Simulation summary

Task: estimate the r²SCAN+rVV10 result for Cu(NO3)2 in P-1.
Answer: formation energy -0.41 eV per atom
Experimentally, Cu(NO3)2 (phase not stated) has a formation enthalpy of -73.4 kcal/mol (298 K).

Q: What does DFT (r2SCAN) give for Y4ScAl5 in #123?
A: The resistivity times mean free path along worst axis is 33.4 ×10⁻¹⁶ Ω m².

Task: estimate the DFT (r2SCAN) result for TmPdSn in #62.
Answer: electrons per atom (filled shells, Sn 5p) 3.0 and band centre from the Fermi level (filled shells, Sn 5p) -2.81 eV

Q: What does DFT (r2SCAN) give for Li3GaRh2O6 in C2/m?
A: The electron density of states mass is 5.0 m_e, the effective density of conduction states at 300 K is 2.8e+20 per cm³, the distance to the next conduction band is 0.26 eV, the hole mass is 4.7 m_e, the hole density of states mass is 16 m_e and the effective density of valence states at 300 K is 1.5e+21 per cm³.